Hg2MgTe3 (I4/mmm) by DFT-HSE06 => E_f -0.35 eV atom⁻¹
TaWNbC3 (P3m1) by mBEEF => E_f -0.26 eV atom⁻¹